Calculated properties

An O atom (bonded to 2 In, 1 Ga and 1 Zn; 3.03 Å from the defect) at an O vacancy (charge 0; the missing O was bonded to 1 In and 3 Zn; nearest metals Zn at 1.6 Å, In at 1.6 Å, Zn at 2.3 Å, Zn at 3.0 Å and Zn at 3.1 Å) in low-density non-crystalline InGaZnO$_{4}$ (mass density 4.75 g/cm³) was studied in HSE06 on r2SCAN geometries (remark: such values missed their lab check; a learned potential made the glass; includes a lasting rearrangement of the glass), where its ¹⁷O quadrupole coupling constant (C_Q) equals 3.85 MHz.